First-principles data

Q: What does rev-vdW-DF2 give for H loss from cyclo[C(CH3)CH2CH2CH2CH]* to the surface, giving cyclo[C(CH3)CH2CH2CHCH]* + H*, on Al/Sc-terminated Al3Sc(111) (remark: this method missed its lab check)?
A: The activation barrier from the adsorbed reactant is 0.65 eV and the energy of the transition state relative to the gas-phase reactant is -0.01 eV.

Q: What does r²SCAN+rVV10//rev-vdW-DF2 give for Mo(OH)* dissociation to Mo* + OH* over the Si-terminated tetragonal MoSi2(112) slab (remark: the same calculation in rev-vdW-DF2 missed its lab check; the saddle is mainly another motion than the bond's breaking)?
A: The activation barrier from the adsorbed reactant is 1.30 eV.

Task: estimate the rev-vdW-DF2 result for the reaction Ru(chd)(CO)3* → Ru(CO)3* + chd* on Ru(10-11) (chd: 1,3-cyclohexadiene) (remark: this method missed its lab check; the saddle has no imaginary mode on a rigid slab; the barrier may be too low, as DFT didn't follow the whole path; an earlier saddle may be higher).
Answer: activation barrier from the adsorbed reactant 0.28 eV and energy of the transition state relative to the gas-phase reactant -4.20 eV

Task: estimate the RPBE//rev-vdW-DF2 result for the decomposition of surface-bound CH2C(CH)OH to surface-bound CH2C(CH)O and hydrogen adatom on Rh(111).
Answer: activation barrier from the adsorbed reactant 1.00 eV

Task: estimate the rev-vdW-DF2 result for the reaction Al(C2H5)(Cp)* → Al(Cp)* + C2H5* on Al-terminated RuAl(100) (remark: this method missed its lab check).
Answer: activation barrier from the adsorbed reactant 0.67 eV

Q: What does RPBE//rev-vdW-DF2 give for the reaction SiCl2* → SiCl* + Cl* on Si-terminated CoSi2(111) precovered with 16.1 Si per nm² (1.12 nm² cell)?
A: The activation barrier from the adsorbed reactant is 0.60 eV, the reverse activation barrier from the separately adsorbed products is 0.89 eV, the energy of the transition state relative to the gas-phase reactant is -0.51 eV and the energy of the transition state less that on the clean surface, both relative to the gas is 0.32 eV.

Q: What does optB88-vdW//rev-vdW-DF2 give for the reaction Mo(OH)Cl4* → MoCl4* + OH* on Mo(111) (remark: the same calculation in rev-vdW-DF2 missed its lab check; the path may rise further; only an estimate, as no saddle converged; further bonds break past the saddle)?
A: The activation barrier from the adsorbed reactant is 0.01 eV.

Q: What does rev-vdW-DF2 give for SiHN(C(CH3)(NCH3))(CH3)* → SiN(C(CH3)(NCH3))(CH3)* + H* on the Cu(111) surface (remark: this method missed its lab check)?
A: The activation barrier from the adsorbed reactant is 0.42 eV.